crystal & space group & case & method & Si-O-Si angle [°] \\
\hline
sinoite (disilicon dinitride oxide) & - & H-O pair (H_i–O_N), charge 0, C1 symmetry, atom: the defect's O, with 2 Si as neighbours & r2SCAN & 129 \\
diamond cubic Si & Fd-3m & O on Si's site, charge +1, C2v symmetry, atom: the defect's O, with 2 Si as neighbours & r2SCAN & 140 \\